PbGe3Si in Imm2, no. 44; r²SCAN+SOC; density of states N(E) averaged over approximately EF ± 0.2 eV 0.064 states/eV per atom
ZnInTi2 in P4/mmm, no. 123; rVV10; density of states N(E) averaged over approximately EF ± 0.2 eV 1.140 states/eV per atom; mean Fermi speed 2.268 10⁵ m/s
ZnGe in Cm; optB88-vdW; density of states N(E) averaged over approximately EF ± 0.2 eV 0.466 states/eV per atom
V2TaSiC4 in P3m1, no. 156, at 4.5 GPa; GGA-PBEsol; density of states N(E) averaged over approximately EF ± 0.2 eV 0.482 states/eV per atom
AlGa3N3Sb in Cm, no. 8, biaxial ε∥ = -2.4%, (001) plane; r²SCAN+D4; density of states N(E) averaged over approximately EF ± 0.2 eV 0.041 states/eV per atom; E_strained − E_unstrained 9.640 meV/atom; mean biaxial stress (tension positive) -4.584 GPa
HfCu4Pt in F-43m; HSE; density of states N(E) averaged over approximately EF ± 0.2 eV 0.312 states/eV per atom
Al7Ag in Cmmm, no. 65, using the CuAl7 cell parameters; HISS; density of states N(E) averaged over approximately EF ± 0.2 eV 0.263 states/eV per atom
InS in Fm-3m; r²SCAN+D3(BJ); density of states N(E) averaged over approximately EF ± 0.2 eV 0.461 states/eV per atom; mean Fermi speed 8.070 10⁵ m/s; total energy with respect to the R-3m structure 141.5 meV/atom
NbTa3 in P42/mmc; GGA-PBEsol; density of states N(E) averaged over approximately EF ± 0.2 eV 1.072 states/eV per atom; G_VRH 53.92 GPa; Hill Young's modulus EH 148.3 GPa; elastic stiffness constant C11 297.5 GPa; elastic stiffness constant C12 137.2 GPa; elastic stiffness constant C13 161.6 GPa
CoHfGe2Si2 in R3m, no. 160; HSE; density of states N(E) averaged over approximately EF ± 0.2 eV 0.207 states/eV per atom
Ag2PtPd5 in P2/m, no. 10; HISS; density of states N(E) averaged over approximately EF ± 0.2 eV 0.680 states/eV per atom
Cu3Au2Ba in P6/mmm, no. 191; WC; density of states N(E) averaged over approximately EF ± 0.2 eV 0.401 states/eV per atom
RhZr2Hf in P4/mmm, no. 123; r²SCAN; density of states N(E) averaged over approximately EF ± 0.2 eV 1.023 states/eV per atom; mean Fermi speed 2.967 10⁵ m/s
AlGaNbTi in Pmmm, no. 47, biaxial ε∥ = -2%, (100) plane; vdW-DF3-opt2; density of states N(E) averaged over approximately EF ± 0.2 eV 0.566 states/eV per atom; mean Fermi speed 4.727 10⁵ m/s; E_strained − E_unstrained 4.443 meV/atom; mean biaxial stress (tension positive) -2.347 GPa
HfCr2SiC4 in P3m1; TPSS (remark: doubtful: the average over energy may be far from the value at the Fermi level itself, and can even change the other way); density of states N(E) averaged over approximately EF ± 0.2 eV 0.467 states/eV per atom
Ag4Mg2Ba in I4/mmm, no. 139; vdW-DF2 (remark: doubtful); density of states N(E) averaged over approximately EF ± 0.2 eV 0.364 states/eV per atom
PbCuSr in I41md, no. 109, using the SrCuGe cell parameters; r²SCAN; density of states N(E) averaged over approximately EF ± 0.2 eV 0.401 states/eV per atom
Ga2Au2Se3Te in R3m, no. 160, using the Tl2Ga2Se3Te cell parameters; r²SCAN+D3(BJ); density of states N(E) averaged over approximately EF ± 0.2 eV 0.341 states/eV per atom
Cr2NbC2 in R-3m, no. 166, under uniaxial strain of -0.75% in the [1-100] direction; GGA-PBEsol; density of states N(E) averaged over approximately EF ± 0.2 eV 0.897 states/eV per atom; E_strained − E_unstrained 0.682 meV/atom; uniaxial stress (tension positive) -3.033 GPa
Ag2PdLa in R3m, no. 160, using the LaPdCu2 cell parameters; DFT-LDA; density of states N(E) averaged over approximately EF ± 0.2 eV 0.449 states/eV per atom; mean Fermi speed 5.221 10⁵ m/s
SnCu4In in F-43m, no. 216; HSEsol; density of states N(E) averaged over approximately EF ± 0.2 eV 0.193 states/eV per atom
TaNbWRu in P4mm; r²SCAN+SOC; density of states N(E) averaged over approximately EF ± 0.2 eV 0.390 states/eV per atom; mean Fermi speed 3.761 10⁵ m/s
NiRuMo2 in P4/mmm, no. 123; rMS-RPBEl; density of states N(E) averaged over approximately EF ± 0.2 eV 0.591 states/eV per atom; mean Fermi speed 5.196 10⁵ m/s
AlGd3C in Pm-3m, no. 221, biaxial ε∥ = -3.6%, (001) plane; r²SCAN; density of states N(E) averaged over approximately EF ± 0.2 eV 0.431 states/eV per atom; spin polarization near the Fermi level -17.90 %; largest single-site spin moment (m_max) 7.035 μ_B; E_strained − E_unstrained 36.66 meV/atom; mean biaxial stress (tension positive) -7.263 GPa